Simulation summary

Task: estimate the LDA result for Mg2 S1 Se1 in I4̄2d.
Answer: relative energy vs. the R3̄m polymorph 61.06 meV/atom

Q: What does r²SCAN give for ScInAl2N4 in P2/m (at 6 GPa)?
A: The lowest q = 0 optical phonon frequency ν_opt (minus sign if imaginary) is 166.2 1/cm, the Tr(κL)/3 at 300 K is 18.75 W m-1 K-1 and the directionally averaged lattice thermal conductivity at 300 K without isotope scattering is 18.77 W m-1 K-1.

Task: estimate the HSE result for Cs1 Pb1 Sb1 in R3m.
Answer: calculated lowest direct band-gap energy E_dir 0.675 eV

Q: What does GGA-PBEsol give for In2 N3 Sc1 in P3̄m1 (-0.75% equibiaxial strain in (0001)) (remark: doubtful)?
A: The static dielectric constant ε0 is 37.9.

Task: estimate the GGA-PBEsol result for Ag1 Cu1 In2 S1 Se1 Te2 in P1.
Answer: V/N 27.4 A^3/atom

Q: What does rVV10 give for Hf2 In1 Zr3 in P4/mmm?
A: The calculated VBM–CBM gap is 0.00 eV.

Q: What does HSE give for Ga1 Nb1 Ru2 in Fm3̄m (using the VRu₂Ga cell parameters)?
A: The lowest q = 0 optical phonon frequency ν_opt (minus sign if imaginary) is 239.9 1/cm.

Task: estimate the LDA result for O9 Se4 in R3̄ (-1% equibiaxial strain in (0001)).
Answer: energy difference ΔE with respect to the unstrained lattice 1.558 meV/atom and average in-plane stress (tensile positive) -2.187 GPa

Task: estimate the r²SCAN+D3(BJ)-ATM result for Mg1 O6 Sr5 in C2/m (+1% equibiaxial strain in (100)).
Answer: calculated VBM–CBM gap 3.93 eV

Task: estimate the GGA-PBEsol result for Ga2S2Se in I41md.
Answer: second-order elastic constant C44 21.63 GPa, maximum zone-centre phonon frequency ω_max of the modelled cell 384.1 1/cm, ν_VRH 0.223, longitudinal sound velocity vl (polycrystalline) 3.772 km s⁻¹, transverse elastic wave velocity in the polycrystal 2.251 km s⁻¹ and Debye temperature from elastic wave velocities 256.0 K

Task: estimate the GGA-PBEsol result for CuIn4Sb in C2/m.
Answer: ΔEf 0.10 eV atom⁻¹

Task: estimate the GGA-PBEsol result for In1 O4 Rb2 Tl1 in P2/m.
Answer: V/N 16.0 A^3/atom

Q: What does GGA-PBEsol give for AlB2-type VB₂ ([0001], [11̄00] shear strain component = +1.5%) (remark: without LO-TO splitting)?
A: The top zone-centre optical mode is 945 1/cm.

Task: estimate the r²SCAN result for Fe1 O1 Zr3 in Pm3̄m (remark: not the ground state).
Answer: V/N 17.2 A^3/atom

Task: estimate the r²SCAN result for La3InS6 in R3.
Answer: conduction-band effective mass 0.98 m₀

Task: estimate the GGA-PBEsol result for Ga1 S1 Se2 Te1 Y1 Zn1 in P1.
Answer: calculated lowest direct band-gap energy E_dir 1.268 eV